Simulation summary

r²SCAN gives Mg migration by the interstitial mechanism in CaF2 (Fm-3m) (fluorite-type, charge +2) a migration barrier in all three dimensions of 2.09 eV.
HSE gives interstitial nitrogen diffusion in rutile titania (charge state +3) a migration barrier in all three dimensions of 1.23 eV.
HSE gives Cu migration by the interstitial mechanism in ZrSiO4 (I41/amd) (zircon-type, charge +1) a migration barrier along [0 0 1] of 0.05 eV.
HSE06 on a learned potential's paths predicts that barium vacancy diffusion in As2 Ba3 P4 Sr3 (P-62m) (ion charge: 2, path: the easiest) has an E_mig of 1.13 eV.
HSE06 on a learned potential's paths gives calcium vacancy diffusion in Ca1 Ge2 O5 (P-1) (ion charge: 2, path: the easiest) an E_mig of 3.15 eV.
r2SCAN on a learned potential's paths predicts that interstitial magnesium diffusion in chalcopyrite magnesium silicon phosphide (ion charge: 2, path: the easiest) has an E_mig of 0.27 eV.
r²SCAN gives nitrogen-vacancy-assisted migration of nitrogen-site oxygen in hexagonal boron nitride (charge state +2) (remark: The guest and the vacancy have formal charges of one sign, so they may repel, and be kept together only by the definition; At the highest saddle the closed shell isn't the lowest electronic state; this method missed its lab check) an E_mig (within the (0 0 1) plane) of 5.78 eV.
CCSD(T) embedded in RPA+ gives interstitial lithium diffusion in 4H-silicon carbide (charge state +1) (remark: this method missed its lab check) an E_mig (within the (0 0 1) plane) of 2.03 eV.
r²SCAN gives interstitial iron diffusion in rutile stannic oxide (charge state +3, unpaired electrons: 5) a migration barrier along [0 0 1] of 0.21 eV and a migration barrier ΔE_m in all three dimensions (upper limit) of 1.79 eV.
RPA+ on r2SCAN's orbitals predicts that interstitial germanium diffusion in β-gallium(III) oxide (charge state +2) (remark: this method missed its lab check) has a migration barrier along [0 1 0] of 0.83 eV.
r²SCAN predicts that W migration by the vacancy mechanism in Ag (Fm-3m) (fcc, on Ag's site, paired with a vacancy of Ag) (remark: The lowest form has the vacancy as far from the guest as the definition allows, so they may repel, and be kept together only by the definition) has a migration barrier in all three dimensions of 1.07 eV, an energy at the top of the highest solute-atom jump of 1.07 eV, a diffusional activation energy of 1.89 eV, an energy of vacancy formation of 0.86 eV and a vacancy–solute binding energy (positive values indicate attraction) of 0.04 eV.
HSE gives interstitial carbon diffusion in diamond-cubic germanium (charge state 0, unpaired electrons: 2) a migration barrier in all three dimensions of 0.58 eV.
r²SCAN predicts that interstitial cobalt diffusion in rutile germania (charge state +2, unpaired electrons: 1) (remark: By the program's test, r2SCAN's top is a crossing of two electronic states, and not a smooth saddle; If the spin changes on the way, to 3 unpaired electrons, the barrier in r2SCAN could be as low as 0.66 eV; If the spin changes on the way, to 3 unpaired electrons, the barrier in HSE06 could be as low as 0.41 eV) has a migration barrier along [0 0 1] of 1.38 eV and a migration barrier ΔE_m in all three dimensions (upper limit) of 2.30 eV.
RPA+ on r2SCAN's orbitals gives Ti migration by the interstitial mechanism in Si2N2O (orthorhombic, charge +2, unpaired electrons: 2) (remark: this method missed its lab check) a migration barrier along [0 0 1] of 0.95 eV.
RPA+ on HSE06's orbitals predicts that N migration by the vacancy mechanism in ZrO2 (monoclinic, on O's site, paired with a vacancy of O, charge +1) (remark: this method missed its lab check) has an E_mig (within the (1 0 0) plane) of 2.20 eV.
r²SCAN predicts that Pt migration by the vacancy mechanism in Ti (P63/mmc) (hcp, on Ti's site, paired with a vacancy of Ti) has an E_mig within the (0 0 1) plane of 0.97 eV, an energy at the top of the highest solute-atom jump of 0.97 eV, a migration barrier ΔE_m in all three dimensions (upper limit) of 1.09 eV, a diffusional activation energy of 3.16 eV, an energy of vacancy formation of 2.34 eV and a vacancy–solute binding energy (positive values indicate attraction) of 0.15 eV.
RPA+ on r2SCAN's orbitals gives K migration by the interstitial mechanism in AlN (wurtzite, charge +1) (remark: r2SCAN's barrier changed by +0.34 eV from the smaller supercell to the larger, so it may not be converged in the cell's size; this method missed its lab check) an E_mig (within the (0 0 1) plane) of 1.03 eV.
HSE predicts that interstitial sodium diffusion in orthorhombic yttrium trifluoride (charge state +1) has a migration barrier along [0 1 0] of 1.18 eV.
HSE predicts that interstitial hafnium diffusion in diamond-cubic silicon (charge state 0, unpaired electrons: 2) (remark: If the spin changes on the way, to 0 unpaired electrons, the barrier in HSE06 could be as low as 2.17 eV) has a migration barrier in all three dimensions of 2.30 eV.
CCSD(T) embedded in RPA+ predicts that Pd migration by the interstitial mechanism in AlAs (zinc-blende, charge 0) (remark: The lowest form's or the saddle's largest moves, in the smaller cell and then in HSE06, add up to over 0.8 Å, so HSE06's value is less sure) has a migration energy for three-dimensional diffusion of 0.27 eV.
RPA+ on HSE06's orbitals gives interstitial lithium diffusion in zincblende gallium antimonide (charge state +1) a migration energy for three-dimensional diffusion of 0.40 eV.
r2SCAN on a learned potential's paths predicts that interstitial germanium diffusion in antifluorite magnesium germanide (path: the easiest) has an E_mig of 1.31 eV.
r²SCAN gives interstitial iron diffusion in zincblende cadmium telluride (charge state +1, unpaired electrons: 3) (remark: The search reached its limit of time before it had tried every likely hop, so a lower path is likelier than usual) a migration barrier in all three dimensions of 0.30 eV.
r²SCAN predicts that interstitial boron diffusion in bulk 2H-tungsten disulphide (charge state -1) has an E_mig within the (0 0 1) plane of 1.57 eV and a migration barrier ΔE_m in all three dimensions (upper limit) of 2.07 eV.
HSE gives interstitial tungsten diffusion in zincblende gallium(III) arsenide (charge state 0) (remark: At the highest saddle the closed shell isn't the lowest electronic state; If the spin changes on the way, to 2 unpaired electrons, the barrier in r2SCAN in the smaller cell could be as low as 1.54 eV) a migration barrier in all three dimensions of 2.01 eV.
RPA+ on r2SCAN's orbitals gives Co migration by the interstitial mechanism in ZnTe (zinc-blende, charge +1, unpaired electrons: 2) (remark: The search reached its limit of time before it had tried every likely hop, so a lower path is likelier than usual; this method missed its lab check) a migration energy for three-dimensional diffusion of 0.32 eV.
r2SCAN on a learned potential's paths predicts that tungsten vacancy diffusion in Ta1 W7 (Im-3m) (path: the easiest) has an E_mig of 2.28 eV.
r²SCAN gives interstitial hydrogen diffusion in wurtzite gallium(III) nitride (charge state +1) (remark: this method missed its lab check) an E_mig (within the (0 0 1) plane) of 1.02 eV.
HSE06 on a learned potential's paths gives Cu migration by the interstitial mechanism in Cu2MgSiSe4 (Pmn21) (charge: 1, path: the easiest) an E_mig of 0.23 eV.
HSE06 on a learned potential's paths gives barium vacancy diffusion in Ba2 Nb2 O7 (Cmc21) (ion charge: 2, path: the easiest) an E_mig of 1.25 eV.
RPA+ on r2SCAN's orbitals predicts that interstitial platinum diffusion in zincblende zinc sulphide (charge state 0) (remark: this method missed its lab check) has a migration energy for three-dimensional diffusion of 1.03 eV.
r2SCAN on a learned potential's paths predicts that lutetium vacancy diffusion in thortveitite-type lutetium pyrosilicate (ion charge: 3, path: the easiest) has an E_mig of 1.48 eV.